First-principles data

compound & symmetry & theory & elastic stiffness constant C$_{44}$ [GPa] & Poisson's ratio (Voigt–Reuss–Hill average) & aggregate compressional wave velocity V$_{P}$ [km s⁻¹] & v$_{t}$ (polycrystal) [km s⁻¹] & elastic Debye temperature θ$_{D}$ [K] \\
\hline
MgZn2S2Se & I-4m2 & PET-MAD-S 1.6 (machine-learned potential) & 38.16 & 0.312 & 5.170 & 2.700 & 322.8 \\
MgHg$_{5}$S$_{4}$Te$_{2}$ & P3m1, trigonal & DFT-r2SCAN & 11.67 & 0.371 & 3.154 & 1.428 & 157.1 \\